Simulation summary

Formula & System & Functional & Remark & Shortest W–W bond length [angstrom] & Maximum W–W bond length [angstrom] & Bond length between surface W and adsorbate C [angstrom] \\
\hline
clean W(110) surface & surface W atom (bonded to 10 W, and to C of the adsorbate; level with the adsorbate-free surface's top heavy atom; one of 2 alike) beside reacted Mo(CO)6 (split into C5MoO5 (on W) and CO (on W)), coverage 0.88 per nm² & r2SCAN+rVV10 & other products may be lower & 2.65 & 3.19 & 2.59 \\